Simulation summary

r2SCAN run on Zn2BiS (R-3m, No. 166) finished: frequency of the lowest Γ-point optical mode (negative values denote imaginary frequencies) = 55.00 cm^-1
r2SCAN+SOC run on VReP2 (P-3m1, No. 164) finished: atomic volume = 13.5 Å^3/atom
B3PW91 run on TaRuAs (F-43m) finished: calculated smallest valence-to-conduction band gap at the same k-point = 2.131 eV
r2SCAN run on NaAuS (Cmcm, No. 63) finished: calculated smallest valence-to-conduction band gap at the same k-point = 2.654 eV
PET-MAD-S 1.6 (machine-learned potential) run on TiNbMoCu (F-43m, No. 216), under biaxial strain of +1% in the (001) plane finished: elastic strain energy = 1.599 meV atom⁻¹, avg. in-plane stress (+ = tension) = 1.612 GPa
r2SCAN run on SrZn2P2 (P-3m1) finished: ΔEf = -0.83 eV per atom
PET-OMat-S (machine-learned potential) run on CsOsF6 (R-3, No. 148), ε_[1-100] = -1.5%, uniaxial (remark: without LO-TO splitting) finished: highest optical phonon frequency at Γ = 629 cm^-1
PBEsol run on MgHg3ZnS5 (R3m, No. 160) finished: frequency of the lowest Γ-point optical mode (negative values denote imaginary frequencies) = 20.22 cm^-1
PBEsol run on CsRb3S2 (P-4m2, No. 115) (remark: without LO-TO splitting) finished: highest optical phonon frequency at Γ = 178 cm^-1
PBEsol run on TiBiS2 (P-6m2, No. 187), [11-20], [0001] shear strain component = +3.6% finished: DOS within ~0.2 eV of EF = 0.660 states/eV per atom, spin polarisation of the electronic states near the Fermi level = -3.57 %, largest local spin magnetic moment μ_spin = 0.248 μ_B, elastic strain energy = 0.509 meV atom⁻¹, shear stress = 0.235 GPa
MS2 run on LiScRhP (F-43m, No. 216) finished: directionally averaged hole effective mass (harmonic mean) = 0.322 m₀
HSE06 run on Mn3Ge (P6_3/mmc, No. 194) (remark: doubtful) finished: atomic volume = 16.5 Å^3/atom